{"formula": "bare W(110) vs. a-SiO₂ (4.1 OH/nm²)", "case": "initial uptake of HfCl4 after the inhibitor thiophene (100 Pa; a full layer wherever it stays), precursor pressure of 10 Pa", "xc": "transition-state theory on optB88-vdW//r2SCAN+rVV10 (no better than guessing on published processes)", "remark": "r2SCAN+rVV10 missed its lab check on sticking probabilities; first steps on ideal surfaces, not a film's selectivity; one patch of a glass that a learned potential made; the limits are for a further step that takes 1 s or no time; the slab has a lower form; this approach missed its lab check on selectivity; uptake on W(110) is rough", "lower bound on the orders of magnitude by which uptake is faster on W(110) than on SiO₂ at 150 °C": -13.2, "lower bound on the orders of magnitude by which uptake is faster on W(110) than on SiO₂ at 250 °C": -14.1, "lower bound on the orders of magnitude by which uptake is faster on W(110) than on SiO₂ at 350 °C": -14.6, "upper limit of log10 of the uptake rate on W(110) over that on SiO₂ at 150 °C": -0.4, "upper limit of log10 of the uptake rate on W(110) over that on SiO₂ at 250 °C": -1.1, "upper limit of log10 of the uptake rate on W(110) over that on SiO₂ at 350 °C": -1.5}